{"formula": "initially bare W(110), then modified (added H: 10.6 per nm²)", "case": "recoil ejection of W from the surface, kick along the outward normal to the W atom, which has 10 W-W and 3 W-H bonds to the surface and lies 1.06 Å below the highest atom, 0.85 nm² cell at 0 K", "xc": "r2SCAN meta-GGA", "average W–W bond distance to the substrate before the kick [Å]": 2.90, "mean W–H anchoring bond length, pre-kick [Å]": 1.96, "pre-recoil Bader charge QB of the W that receives the kick [e]": 0.36, "average QTAIM charge of the H atoms directly bonded to it before the impulse [e]": -0.42, "average QTAIM charge of the W atoms directly bonded to it before the impulse [e]": 0.16}